Calculations on CO₂ on CO/Ir(211) at a precoverage of 9.1 CO/nm² (in-plane cell area 1.09 nm²) with RPBE//rev-vdW-DF2 (remark: the same calculation in rev-vdW-DF2 missed its lab check on clean surfaces) yield a binding energy to the surface (negative if bound) of 0.28 eV.
With vdW-DF2, we obtain for the N₂O adsorption complex on clean Pd(111) (molecularly adsorbed at 0.95 per nm²) (remark: the same calculation in r2SCAN+rVV10 missed its lab check) a ΔE_ads (negative means binding) of -0.20 eV.
Calculations on Rh(MeCp)(chd) adsorbed on Rh(211) precovered with 1.7 (MeCp) per nm² (1.78 nm² cell, chd: 1,3-cyclohexadiene) with rev-vdW-DF2 (remark: this method missed its lab check on clean surfaces; an adsorbed state may be short-lived; the layer has a lower arrangement that the search missed) yield a binding energy to the surface (negative if bound) of -2.61 eV.
Calculations on SiH4 adsorbed on Ru/Si-terminated CsCl-type RuSi(110) precovered with 7.2 Cl per nm² (0.97 nm² cell) with optB88-vdW//rev-vdW-DF2 (remark: the same calculation in rev-vdW-DF2 missed its lab check on clean surfaces; the surface itself rearranges; the layer rearranges into a higher form than its reference, and a lower one may exist) yield a binding energy to the surface (negative if bound) of -0.98 eV.
With rev-vdW-DF2//r2SCAN+rVV10, we obtain for ZrCl₄ on GaN(0001) with 0.75 F per top Ga atom (molecularly adsorbed at 0.95 per nm²) (remark: not checked against measurements; the slab has an unscreened polarization field; a bond of the surface opens) a ΔE_ads (negative means binding) of -2.51 eV.
Calculations on Si₂H₆ adsorbed on a silicon-terminated NbSi₂(10-12) slab precovered with 9.1 chlorine atoms per nm² (in-plane cell area 1.53 nm²) with rev-vdW-DF2 (remark: this method missed its lab check on clean surfaces; the surface itself rearranges; the layer rearranges into a lower form than its reference; an adsorbed state may be short-lived; it may split as it lands; the layer has a lower arrangement that the search missed; the search may have missed a lower arrangement of the layer; may include a further rebuilding of the surface) yield a binding energy to the surface (negative if bound) of -0.32 eV.
Calculations on PH₃ adsorbed on low-cristobalite SiO₂(101) with a surface Cl density of 4.9 nm⁻² (molecularly adsorbed at 0.61 per nm²) with r2SCAN+rVV10 in VASP (remark: not checked against measurements) yield a ΔE_ads (negative means binding) of -0.23 eV.
With rev-vdW-DF2, we obtain for Al(N(CH3)2)3 adsorbed on Al-terminated θ-CuAl2(001) precovered with 1.1 iPr-amd per nm² (1.83 nm² cell, iPr-amd: N,N'-diisopropylacetamidinate) (remark: this method missed its lab check on clean surfaces; the surface itself rearranges) a binding energy to the surface (negative if bound) of -2.61 eV and an adsorption energy penalty vs. the clean surface (positive = weaker binding) of 0.08 eV.